Calculated properties

At the r²SCAN level, Re_Al in ordered Ga₀.₁₂₅Al₀.₈₇₅N (No. 8) (ordered alloy, Wyckoff position 4b, coordinated by 4 N at an average distance of 1.89 Å) shows a nearest-neighbor Re-N distance (charge state +1) of 1.92 angstrom, a distance of the Re atom from the lattice site, charge +1 of 0.25 angstrom, a nearest-neighbor Re-N distance (charge state 0) of 2.00 angstrom, a distance of the Re atom from the lattice site, charge 0 of 0.39 angstrom, a nearest-neighbor Re-N distance (charge state -1) of 2.08 angstrom and a distance of the Re atom from the lattice site, charge -1 of 0.20 angstrom.